Compound & System & Theory & Remark & Co 2p3/2 XPS peak position on a Fermi-referenced binding-energy scale calibrated with one measured line [eV] \\
\hline
clean CoSi$_2$(111) with the surface stacking sequence Si/Co/Si & surface Co atom (bonded to 7 Si, and to I of the adsorbate; 0.4 Å below the adsorbate-free surface's top heavy atom) beside intact adsorbed SiH2I2, coverage 0.91 per nm² & PBEsol ΔSCF on r²SCAN+rVV10 geometries & its lab check passed, but had no case like this; its calibration, in a metal, may not carry over; at best metastable, as a reacted form is lower & 778.27 \\